First-principles data

hybrid DFT (HSE06) predicts that silicon at the aluminum position in Al4ZnNi in Fddd, no. 70 (1 of 16 replaced) has a D(E) averaged from about 0.4 eV below to about 0.4 eV above E_F of 0.239 states/eV per atom.

hybrid DFT (HSE06) predicts that Ti5GeSb2 in I4/mcm, no. 140 has a D(E) averaged from about 0.4 eV below to about 0.4 eV above E_F of 0.571 states/eV per atom.

SOGGA gives NiCo3Fe in R3m, no. 160 a D(E) averaged from about 0.4 eV below to about 0.4 eV above E_F of 1.184 states/eV per atom, a near-E_F spin polarization of -48.07 % and a largest local spin magnetic moment μ_spin of 2.321 Bohr magnetons.

optB88-vdW gives a neutral aluminum antisite on the iridium site in Al3Ir2 in P-3m1, no. 164 (45-atom simulation cell) a D(E) averaged from about 0.4 eV below to about 0.4 eV above E_F of 0.455 states/eV per atom.

DFT (r2SCAN) predicts that Sn substituting for Pd in PdSe2 in Pa-3 (1 in 8) has a D(E) averaged from about 0.4 eV below to about 0.4 eV above E_F of 0.558 states/eV per atom.

DFT (r2SCAN) predicts that Cr5MgSe8 in I-4m2, no. 119 has a D(E) averaged from about 0.4 eV below to about 0.4 eV above E_F of 0.275 states/eV per atom, a near-E_F spin polarization of 99.87 % and a largest local spin magnetic moment μ_spin of 3.747 Bohr magnetons.

hybrid DFT (HSE06) predicts that a neutral iridium antisite on the yttrium site in Ir4YSr in F-43m, no. 216 (24-atom simulation cell) has a D(E) averaged from about 0.4 eV below to about 0.4 eV above E_F of 0.515 states/eV per atom.

DFT (r2SCAN) predicts that iron at the aluminum position (site 1 of 3) in Al3NiPt2 in P-4m2, no. 115 (1 of 12 replaced) has a D(E) averaged from about 0.4 eV below to about 0.4 eV above E_F of 0.482 states/eV per atom, a near-E_F spin polarization of -6.57 %, a net spin magnetic moment per cell of 3.995 Bohr magnetons and a largest local spin magnetic moment μ_spin of 3.404 Bohr magnetons.

hybrid DFT (HSE06) predicts that a neutral Al vacancy (next to 2 Ag and 10 Al) in Ag2CuAl4 in Imm2 (35-atom cell) has a D(E) averaged from about 0.4 eV below to about 0.4 eV above E_F of 0.284 states/eV per atom.

DFT (r2SCAN) predicts that Ge3Si5C6 in P1 has a D(E) averaged from about 0.4 eV below to about 0.4 eV above E_F of 0.102 states/eV per atom.

revTPSS gives the neutral iron vacancy in Al9Fe2Ba in P6/mmm, no. 191 (24-atom simulation cell) a D(E) averaged from about 0.4 eV below to about 0.4 eV above E_F of 0.424 states/eV per atom.

hybrid DFT (HSE06) predicts that NbTi3Ge8 in C222, no. 21 has a D(E) averaged from about 0.4 eV below to about 0.4 eV above E_F of 0.246 states/eV per atom.

r2SCAN+SOC predicts that platinum at the vanadium position in Co3V in Pm-3m, no. 221 (1 of 8 replaced) has a D(E) averaged from about 0.4 eV below to about 0.4 eV above E_F of 1.030 states/eV per atom.

hybrid DFT (HSE06) predicts that a neutral Zr-on-Sc antisite in ScZrSnC in P-6m2 (32-atom cell) has a D(E) averaged from about 0.4 eV below to about 0.4 eV above E_F of 0.276 states/eV per atom.

HSE03 predicts that Ni substituting for Cu in TiCoCuAl in F-43m (1 in 8) has a D(E) averaged from about 0.4 eV below to about 0.4 eV above E_F of 0.584 states/eV per atom.

DFT (PBEsol) gives bismuth at the tin position (site 3 of 3) in Sn4Pt3La2Mg in C222, no. 21 (1 of 12 replaced) a D(E) averaged from about 0.4 eV below to about 0.4 eV above E_F of 0.381 states/eV per atom.

DFT (PBEsol) predicts that a neutral palladium antisite on the nickel site in Ni2Pd13 in P-1, no. 2 (30-atom simulation cell) has a D(E) averaged from about 0.4 eV below to about 0.4 eV above E_F of 1.598 states/eV per atom, a near-E_F spin polarization of -24.06 %, a net spin magnetic moment per cell of 10.12 Bohr magnetons and a largest local spin magnetic moment μ_spin of 0.971 Bohr magnetons.

r2SCAN+rVV10 predicts that a neutral Al vacancy (next to 12 Al) in NiAl7 in Fm-3m (64-atom cell) (remark: doubtful) has a D(E) averaged from about 0.4 eV below to about 0.4 eV above E_F of 0.438 states/eV per atom.

hybrid DFT (HSE06) predicts that ScRuAl5 in P4/mmm has a D(E) averaged from about 0.4 eV below to about 0.4 eV above E_F of 0.300 states/eV per atom.

WC gives a neutral silver antisite on the palladium site (site 1 of 4) in Zn2AgPd8 in C2/m, no. 12 (33-atom simulation cell) a D(E) averaged from about 0.4 eV below to about 0.4 eV above E_F of 0.737 states/eV per atom.

r2SCAN+D3(BJ)+SOC gives ordered Ta0.75Nb0.25Zn in I4mm, no. 107 a D(E) averaged from about 0.4 eV below to about 0.4 eV above E_F of 0.769 states/eV per atom and an alloy formation enthalpy from the P4/nmm parent compounds TaZn and NbZn of 0.774 meV atom⁻¹.

DFT (PBEsol) gives gallium at the tin position in SnPd6Te2 in Cm, no. 8 (1 of 4 replaced) a D(E) averaged from about 0.4 eV below to about 0.4 eV above E_F of 0.432 states/eV per atom.

GFN1-xTB (tight binding) predicts that NbW3S2Se6 in Imm2 has a D(E) averaged from about 0.4 eV below to about 0.4 eV above E_F of 0.439 states/eV per atom.

hybrid DFT (HSE06) predicts that a neutral gold antisite on the nickel site in AuNi2Sc in P4/mmm, no. 123 (32-atom simulation cell) has a D(E) averaged from about 0.4 eV below to about 0.4 eV above E_F of 0.318 states/eV per atom.